Computed values

1. CoSbO2(PO4) in P-1: r2SCAN+U+rVV10 formation energy per atom -1.9 eV atom⁻¹
2. La2Zn3P4 in P21/m: r2SCAN+rVV10 formation energy per atom -1.0 eV atom⁻¹
3. bismuth palladium hafnium oxide (Bi2PdHfO6) in P1: r2SCAN+rVV10 formation energy per atom -1.8 eV atom⁻¹
4. copper gold chromium oxide (CuAuCrO5) in Pbcm: r2SCAN+U (remark: the magnetic order is undecided) magnetic moment 0.0 μB per atom
5. Na2FeRhO6 in P21/c: r2SCAN+U mass density 4.76 g cm⁻³, formation energy with respect to competing phases 139 meV/atom, N(E_F) 0.11 per eV per atom
6. Bi2SO5 in C2: r2SCAN+rVV10 formation energy per atom -1.5 eV atom⁻¹
7. gallium oxide (Ga2O) in P-1: r²SCAN V/N 17 Å³ per atom
8. intermetallic MgFeAg2 in P4/mmm: r²SCAN formation energy per atom -0.1 eV atom⁻¹
9. Cu1 O5 Te1 Ti1 in P2_1/c: r2SCAN+rVV10 mass density 5.27 g cm⁻³, formation energy with respect to competing phases 69 meV/atom, cohesive energy of the solid 5.05 eV atom⁻¹
10. Al1 Cu3 Ga4 N4 V12 (0001) surface in R3: r²SCAN γ_surf 2.6 J m-2
11. ScWRu2 in Fm-3m: GGA-PBEsol formation energy per atom -0.2 eV atom⁻¹
12. I1 O1 Rb3 (211) surface in Pm-3m: r²SCAN γ_surf 0.2 J m-2
13. nickel rhodium oxide (NiRh2O4) in I4_1md: r2SCAN+U formation energy per atom -1.0 eV atom⁻¹
14. O1 Si1 in C222_1: r²SCAN magnetic moment 0.0 μB per atom
15. cobalt platinum gallium oxide (CoPtGa2O6) in R-3m: r2SCAN+U mass density 7.55 g cm⁻³, formation energy with respect to competing phases 64 meV/atom
16. palladium gallium oxide (PdGa2O3) in R3m: r²SCAN formation energy per atom -1.4 eV atom⁻¹
17. manganese hafnium titanium nitride (MnHfTi3N4) in P4/nmm: r²SCAN V/N 10 Å³ per atom
18. calcium arsenide (Ca5As8) in C2/m: diffusion Monte Carlo on cohesion (with LDA's fixed nodes, against r2SCAN) DMC correction to the cohesive energy -0.13 eV atom⁻¹
19. barium zinc zirconium sulfide (Ba2ZnZrS5) in P-1: r²SCAN V/N 25 Å³ per atom
20. Co1 La10 Ni1 Sb11 Th1 (-111) surface in P1: r²SCAN γ_surf 0.8 J m-2
21. sodium lithium vanadium oxide (Na2LiVO4) in P-1: r²SCAN V/N 14 Å³ per atom
22. Mn2PN3 in Cmc21: r²SCAN magnetic moment 0.0 μB per atom
23. Ge1 Si2 Sn1 in Cmcm: r²SCAN mass density 4.55 g cm⁻³, formation energy with respect to competing phases 76 meV/atom, cohesive energy of the solid 4.04 eV atom⁻¹, N(E_F) 0.15 per eV per atom
24. samarium molybdenum oxide (Sm2MoO6) in C2/c: r2SCANh (remark: 4f levels left out) calculated E_gap 3.3 eV